Calculated properties

At the LDA on r2SCAN+rVV10 geometries level, a free-standing (111) slab of monoclinic (P21/c) Hf₀.₅Zr₀.₅O₂ with 6 cation layers (alternating Hf and Zr layers, bare, 2 Gd and 1 V_O per 49 Å² cell with Gd substituted for Hf, dopants in the second cation layer) (remark: the same calculation in r2SCAN+rVV10 missed its lab check) shows a segregation energy (mid-film reference, negative values favorable) of -0.594 eV per Gd.

According to PBEsol on r2SCAN+rVV10 geometries, a substrate-free HfO₂ film with a thickness of 6 cation layers, cut parallel to the (010) plane of the polar Pca21 crystal (polar axis c, 2×1 cell, bare, doped with 2 Gd for Hf and 1 O vacancy per 53 Å² cell, dopants in the outermost cation layer at the face with the higher vacuum level before doping) (remark: the same calculation in r2SCAN+rVV10 missed its lab check; includes the doped film's leaving its phase with the dopants in the middle) has a segregation energy (mid-film reference, negative values favorable) of 0.276 eV per Gd.